monoclinic CaPdSi [P2₁/c, monoclinic], In_{Pd} defect, site fraction 1/8 | r²SCAN | substitution energy: 1.64 eV
monoclinic Sc₅S₇ [C2/m, monoclinic], Se_{S} defect (site 4 of 4), site fraction 1/21 | LDA (remark: doubtful: it includes the strain energy of another functional's geometry) | substitution energy: 0.71 eV
cubic Ti₃Sn [Pm-3m, cubic], Rh_{Ti} defect, site fraction 1/24 | PET-OMat-S (machine-learned potential) | substitution energy: -0.72 eV
γ-VH2 [Fm-3m], Sn substituting for V, 1 in 16 | TM (remark: doubtful: it includes the strain energy of another functional's geometry) | substitution energy: 4.51 eV
monoclinic ZrO₂ [P2₁/c, monoclinic], Mg_{Zr} defect, site fraction 1/8 | r²SCAN | substitution energy: 7.91 eV
NaHS [R3m], P substituting for S, 1 in 12 | HSE06 (remark: doubtful: it includes the strain energy of another functional's geometry) | substitution energy: 3.06 eV
VPd3 [Pm-3m], Ge substituting for Pd, 1 in 24 | HSE06 (remark: doubtful) | substitution energy: -3.05 eV
hexagonal Ti₄N₂PSb [P-6m2, hexagonal], O_{P} defect, site fraction 1/4 | r²SCAN | substitution energy: -1.91 eV